Simulation summary

- initially bare amorphous HfO2 surface with O replaced by 2 Cl (5.0 per nm²), recoil ejection of HfCl3 from the surface, kick along the outward surface normal applied to HfCl3 as a unit, 1 Hf-O and 2 Hf-Cl surface bonds, Hf 1.94 Å beneath the topmost atom, 1.19 nm² supercell, T = 0 K: r²SCAN (remark: a learned potential made the glass) average net atomic charge (Bader) per O atom bonded to it before the recoil is applied -1.34 e
- α-cristobalite SiO2(101) surface with 4.9 single silanol groups/nm², reaction O-Si(OEt)3* + H2O2 → O-Si(OEt)2(OOH)* + EtOH (co-reactant's ligand exchange; following O-H* + Si(OEt)4 → O-Si(OEt)3* + EtOH; the grafted Si is bonded to one O of the surface), simulation box cross-sectional area: 1.63 nm2: HSE06-D3(BJ)//r2SCAN+rVV10 calculated initial band gap Eg of the thin slab with its surface states 7.08 eV, pre-reaction HOMO level of the slab relative to E_vac -7.99 eV, vacuum-referenced LUMO level of the slab prior to the reaction -0.90 eV, calculated thin-slab band gap including surface states after the reaction and removal of any gaseous product 7.05 eV, position of the slab's highest filled level on the vacuum scale following the reaction and release of any volatile product -8.32 eV, slab LUMO energy relative to vacuum after the reaction step (any gaseous product removed) -1.27 eV